Calculated properties

According to LDA, CrTiHfN$_{3}$ (space group P3m1) has an average DOS within approximately ±0.2 eV of the Fermi level of 0.418 states/eV per atom, a spin polarisation of the electronic states near the Fermi level of 9.40 % and a highest spin magnetic moment among all atomic sites of 2.077 Bohr magnetons.

According to PBE, SnSi$_{4}$Ge$_{5}$ (space group R3m) (biaxially strained by +2% in the (11$\bar{2}$0) plane) (remark: doubtful: the k-mesh, or the interpolation on it, may be too coarse) has an average DOS within approximately ±0.2 eV of the Fermi level of 0.070 states/eV per atom.